Calculated properties

formula & symmetry & system & method & ¹¹B quadrupolar coupling constant C$_{Q}$ [MHz] & η & net spin within the atom's Voronoi cell [electrons] & local s-channel spin population (PAW-sphere projection) [electrons] & integrated p spin density inside the atomic PAW sphere [electrons] \\
\hline
h-BN & P63/mmc & N on B's site next to a vacancy of B, at the measured lattice, charge -2, spin 1/2, about C1 symmetry, nucleus: B with 3 N at 1.43 to 1.48 Å, 2.39 Å from the atom with the most spin & hybrid DFT (HSE06) & 3.19 & 0.28 & 0.088 & 0.002 & 0.043 \\